1. gaseous Al(iPr)3⁺, doublet, cation of: triisopropylaluminium: ωB97X-D3(BJ) length of the shortest bond between central Al and ligand C 1.937 Å, longest Al–C distance from the central atom to a ligand 2.199 Å, smallest angle between two Al–C bonds at the same Al atom 109 deg, largest C–Al–C bond angle 140 deg
2. hydroxylated monoclinic HfO2(-111) surface (2.3 terminal OH/nm², 2.3 bridging OH/nm²), C atom (bonded to O and 2 C, and to O of the surface) of intact adsorbed hexafluoroacetylacetone (enol), 0.76 nm⁻² coverage: r2SCAN ΔSCF on r2SCAN+rVV10 geometries (remark: not checked against measurements; at best metastable, as a reacted form is lower; a bond of the surface opens) C 1s ΔBE (ref. C in gas-phase hfacH, bonded to O and 2 C, bonds to non-H atoms 1.31, 1.36 and 1.52 Å) -0.21 eV, initial-state part of the C 1s shift (relative to C bonded to O and 2 C in gaseous Hhfac, 1.31, 1.36 and 1.52 Å from its heavy neighbours) 0.76 eV, final-state (screening) part of the C 1s shift (relative to C bonded to O and 2 C in gaseous Hhfac, 1.31, 1.36 and 1.52 Å from its heavy neighbours) -0.97 eV
3. free-standing pristine monolayer h-BN: r2SCAN+rVV10 E_HOMO vs. vacuum -6.04 eV, E_LUMO − E_vac -0.84 eV
4. Pd atom adsorbed on the mixed Pd–Si termination of Fe2P-type Pd2Si(11-21), most stable rearrangement of the surface atoms found with 1×1 periodicity: RPBE (remark: the same calculation in r2SCAN missed its lab check on pure metals' adatoms; the crystal distorts easily, so it may depend on the cell; the path runs obliquely to this direction) barrier height for migration along the [11-2] direction 0.66 eV, Q_∥ (E_f + E_m) for diffusion parallel to [11-2], stoichiometric crystal at 300 °C 1.30 eV, E_m along [11-2] (from the lowest metastable state on the path) 0.44 eV, migration energy perpendicular to [11-2] 0.66 eV, Arrhenius activation energy for diffusion (formation + migration) at right angles to [11-2], stoichiometric material at 300 °C 1.30 eV, migration barrier across [11-2] relative to the lowest metastable state on the path 0.44 eV
5. 4H-SiC(0001), with one OH on each top Si atom, ordered monolayer of the aminosilane C22H49NSi (O-H* + R-SiMe2(NMe2) → O-SiMe2R* + HNMe2, R = octadecyl): r2SCAN+rVV10 on rev-vdW-DF2 geometries (remark: this kind of calculation missed its lab check; on the hexagonally stacked one of this polytype's two terraces) optimal packing density among 2.04, 2.44 and 3.05 (lowest energy per molecule) 2.04 molecules/nm²
6. aqueous conversion of [Ga(NH3)4(H2O)2]³⁺ (octahedral, singlet) to [Ga(NH3)4(H2O)]³⁺ (trigonal bipyramidal, singlet), equation balanced using liquid H2O: PBE0-D3(BJ)/SMD//B3LYP-D4 with no outer waters (remark: not checked against measurements) standard Gibbs energy change at 25 °C 8.7 kJ mol⁻¹
7. PH3 adsorbed on bare bixbyite In2O3(111), coverage 0.56 per nm², intact: r2SCAN+rVV10 (remark: electrons probably enter the slab's conduction band, so it's sensitive to the cell and method; a lower structure may have been missed; a bond of the surface opens) change in nonlocal dispersion energy on adsorption -0.23 eV, change in zero-point vibrational energy on adsorption 0.19 eV, ω_max of the adsorbate (harmonic) 2540 cm^-1
8. isolated neutral P–Rb diatomic system, lowest-energy electronic solution found, vs. two non-interacting atoms: scalar-relativistic CCSD(T) (remark: not checked against measurements) interaction potential at an internuclear distance of 0.5 Å 1134.6 eV, interaction potential at an internuclear distance of 0.6 Å 638.0 eV, interaction potential at an internuclear distance of 0.7 Å 389.9 eV, interaction potential at an internuclear distance of 0.8 Å 256.3 eV, interaction potential at an internuclear distance of 0.9 Å 175.2 eV, interaction potential at an internuclear distance of 1 Å 119.3 eV
9. Cu(CH3NC(CH3)NCH2) adsorbed on Al-terminated θ-CuAl2(001): rev-vdW-DF2 (remark: this method missed its lab check; some starts fell apart, so it may be short-lived) formation energy (reference phases: Cu(s), CH4(g), NH3(g), H2(g)) 3.36 eV
10. gas-phase reaction MoOF4 + B(OH)(OSiH3)2 → Mo(OB(OSiH3)2)(OH)F4, second reactant: a molecular model of boron's hydroxyl; surface modeled: silica: PW6B95-D3(BJ)//ωB97X-D3(BJ) (remark: not checked against measurements) heat of reaction ΔH at 298 K 31.6 kJ mol⁻¹
11. otherwise clean Si(001)-2×1, calculated in a cell of four dimers, reaction H* + H* → H2(g) (recombinative desorption) at neighbouring atoms of two dimers in one row (Si-H and Si-H), A = 1.18 nm² per surface cell: r2SCAN+rVV10 (remark: not checked against measurements; a bare dimer is flat rather than buckled in some state; a state with two lone dangling bonds may have a lower, spin-polarized form) reaction energy to the separated products 1.97 eV, energy of reaction to the adsorbed products (desorption not included) 2.12 eV
12. amorphous Al2O3 film surface with an areal OH density of 7.2/nm², MoOCl4 adsorbed on a full inhibitor layer of acetylacetone (enol) (bound by Hacac + OH* → C5H7O2* + H2O; 3.6 per nm²), less one molecule per cell,, 1.11 nm² supercell, gas pressure 10 Pa: transition-state theory on r2SCAN+rVV10 (remark: not checked against measurements; a better pose may have been missed; one patch of a glass that a learned potential made; the slab has a lower form; with estimated vibrations) common logarithm of the fraction of sites occupied by the intact molecule at equilibrium at 400 °C, disregarding reactions -7.9